Crystal, Space group, System, Functional, Remark, Result
Sr2CuO2At, R-3m, "Ni substituting for Cu, 1 in 4", PBEsol+U+SOC, -, net μ_spin per cell 0.976 Bohr magnetons; maximum local spin moment 0.967 Bohr magnetons; highest atom-resolved orbital moment mL in absolute value 0.877 Bohr magnetons
ZrGeO4, I41/a, "Fe substituting for Ge, 1 in 8", r2SCAN+rVV10, -, net μ_spin per cell 4 Bohr magnetons; maximum local spin moment 3.121 Bohr magnetons
triclinic Li₄MoO₅, P-1, "H substitutional on O (HO) (site 2 of 5), 1/20 substitution", DFT-r2SCAN, -, net μ_spin per cell 1 Bohr magnetons
rhombohedral In₂Al₅As₇, R3m, "Pb substitutional on In (PbIn) (site 1 of 2), 1/6 substitution", DFT-r2SCAN, doubtful, net μ_spin per cell 0.250 Bohr magnetons; maximum local spin moment 0.043 Bohr magnetons
triclinic CuHgF₅, P-1, "neutral Hg-on-Cu antisite defect (HgCu), cell size N_atoms = 28", BLYP, "doubtful: the moment doesn't fit the electron count, so bands are partly filled on this k-mesh", net μ_spin per cell 1.743 Bohr magnetons; maximum local spin moment 0.810 Bohr magnetons
trigonal KAgHfF₆, P312, "neutral Ag self-interstitial (Agᵢ), cell size N_atoms = 27", DFT-PBEsol, -, net μ_spin per cell 0.927 Bohr magnetons; maximum local spin moment 0.161 Bohr magnetons
In4Se3S, R3m, "Pb substituting for In (site 1 of 4), 1 in 16", mTASK, "doubtful: the moment doesn't fit the electron count, so bands are partly filled on this k-mesh", net μ_spin per cell 0.778 Bohr magnetons; maximum local spin moment 0.166 Bohr magnetons
tetragonal Al₅P₄Sb, I-4, "neutral Al-on-Sb antisite defect (AlSb), cell size N_atoms = 40", rev-vdW-DF2, -, net μ_spin per cell 1.998 Bohr magnetons; maximum local spin moment 0.157 Bohr magnetons
tetragonal Rb₂VF₄, I4/mmm, "Ba substitutional on Rb (Ba_Rb), 1/8 substitution", r2SCAN+rVV10, doubtful, net μ_spin per cell 0.013 Bohr magnetons; maximum local spin moment 2.413 Bohr magnetons
rhombohedral InAl₄AsSb₄, R3m, "neutral vacancy on the Sb sublattice (VSb) (site 2 of 4), cell size N_atoms = 70", DFT (LDA), doubtful, net μ_spin per cell 0.256 Bohr magnetons; maximum local spin moment 0.052 Bohr magnetons
trigonal TiSn₂PtSe₈, P3m1, "neutral vacancy on the Sn sublattice (VSn) (site 2 of 2), cell size N_atoms = 36", DFT (LDA), "doubtful: the moment doesn't fit the electron count, so bands are partly filled on this k-mesh", net μ_spin per cell 1.083 Bohr magnetons; maximum local spin moment 0.147 Bohr magnetons
trigonal Tl₂ZrF₆, P-3m1, "Cd substitutional on Tl (CdTl), 1/6 substitution", DFT-r2SCAN, -, net μ_spin per cell 0.999 Bohr magnetons; maximum local spin moment 0.379 Bohr magnetons
stannite-type copper zinc tin selenide, -, "Re substitutional on Cu (ReCu), 1/8 substitution", DFT-r2SCAN, "doubtful: the moment doesn't fit the electron count, so bands are partly filled on this k-mesh", net μ_spin per cell 0.741 Bohr magnetons; maximum local spin moment 0.315 Bohr magnetons
tetragonal MnPd₁₄Ga, P4/mmm, "Cd substitutional on Pd (CdPd) (site 2 of 5), 1/28 substitution", HISS, doubtful, net μ_spin per cell 15.8 Bohr magnetons
wolframite-type scandium orthotantalate, -, "Ce substitutional on Sc (CeSc), 1/4 substitution", vdW-DF-cx+U, -, net μ_spin per cell 1 Bohr magnetons; maximum local spin moment 0.978 Bohr magnetons
chalcopyrite AISe, -, "Re substitutional on Ag (ReAg), 1/10 substitution", DFT-PBEsol, doubtful, net μ_spin per cell 0.193 Bohr magnetons; maximum local spin moment 0.065 Bohr magnetons
akimotoite (magnesium metasilicate), R-3, "Fe substitutional on Si (FeSi), with 7.14% iron", DFT-PBEsol, -, net μ_spin per cell 2 Bohr magnetons; maximum local spin moment 1.632 Bohr magnetons
tetragonal MgVO₂, I4₁/amd, "Sr substitutional on Mg (Sr_Mg), 1/8 substitution", r2SCAN+SOC, -, net μ_spin per cell 0.000 Bohr magnetons; maximum local spin moment 2.533 Bohr magnetons; highest atom-resolved orbital moment mL in absolute value 0.024 Bohr magnetons
monoclinic Ca₂LaNbO₆, Pc, "P substitutional on O (PO) (site 6 of 6), 1/24 substitution", DFT-r2SCAN, -, net μ_spin per cell 1 Bohr magnetons; maximum local spin moment 0.458 Bohr magnetons
monoclinic NbVO₅, C2/m, "Mo substitutional on Nb (Mo_Nb), 1/6 substitution", r2SCAN+D3(BJ), -, net μ_spin per cell 1 Bohr magnetons; maximum local spin moment 0.432 Bohr magnetons
tetragonal InAl₂NP₂, I-4m2, "neutral vacancy on the N sublattice (VN), cell size N_atoms = 30", DSH, doubtful, net μ_spin per cell 0.250 Bohr magnetons; maximum local spin moment 0.011 Bohr magnetons
β-UNiO₄, -, "neutral vacancy on the U sublattice (VU), cell size N_atoms = 24", DFT-r2SCAN, "doubtful: the moment doesn't fit the electron count, so bands are partly filled on this k-mesh", net μ_spin per cell 4.667 Bohr magnetons; maximum local spin moment 1.101 Bohr magnetons
rhombohedral Ba₃NiO₄, R-3c, "Ti substitutional on Ni (TiNi), 1/4 substitution", DFT-r2SCAN, -, net μ_spin per cell 6 Bohr magnetons
orthorhombic Ca₃MgO₄, Cmmm, "Ga substitutional on Mg (GaMg), 1/4 substitution", DFT-r2SCAN, -, net μ_spin per cell 1 Bohr magnetons; maximum local spin moment 0.203 Bohr magnetons
orthorhombic Ga₂Al₂P₃As, Cmm2, "neutral Al-on-As antisite defect (AlAs), cell size N_atoms = 32", WC, "doubtful: the moment doesn't fit the electron count, so bands are partly filled on this k-mesh", net μ_spin per cell 1.875 Bohr magnetons; maximum local spin moment 0.496 Bohr magnetons
orthorhombic CaZrO3, Pnma, "Si substituting for O (3-fold site), 1 in 24", r2SCAN+rVV10, -, net μ_spin per cell 2 Bohr magnetons; maximum local spin moment 0.763 Bohr magnetons
tetragonal TiGeO₄, I4₁md, "neutral vacancy on the Ge sublattice (VGe), cell size N_atoms = 48", DFT-PBEsol, "doubtful: the moment doesn't fit the electron count, so bands are partly filled on this k-mesh", net μ_spin per cell 2.325 Bohr magnetons; maximum local spin moment 0.338 Bohr magnetons
rhombohedral Sr₄NiO₆, R-3c, "neutral vacancy on the Ni sublattice (VNi), cell size N_atoms = 44", mTASK, -, net μ_spin per cell 4 Bohr magnetons; maximum local spin moment 0.495 Bohr magnetons
tetragonal Al₂TeSe₄, I4/m, "neutral vacancy on the Al sublattice (VAl), cell size N_atoms = 28", DFT-r2SCAN, "doubtful: the moment doesn't fit the electron count, so bands are partly filled on this k-mesh", net μ_spin per cell 1.393 Bohr magnetons; maximum local spin moment 0.088 Bohr magnetons
Mg2InCr3S8, R-3m, "P substituting for S (next to 3 Cr and 1 Mg), 1 in 16", DFT (LDA), not the ground state; doubtful, net μ_spin per cell 17 Bohr magnetons; maximum local spin moment 3.227 Bohr magnetons
monoclinic Y₂MnNiO₆, C2/m, "neutral vacancy on the Y sublattice (VY), cell size N_atoms = 40", GAM, -, net μ_spin per cell 17 Bohr magnetons; maximum local spin moment 3.182 Bohr magnetons
wurtzite magnesium telluride, -, "Fe substitutional on Mg (FeMg), 1/24 substitution", r2SCAN+rVV10, -, net μ_spin per cell 4 Bohr magnetons; maximum local spin moment 3.494 Bohr magnetons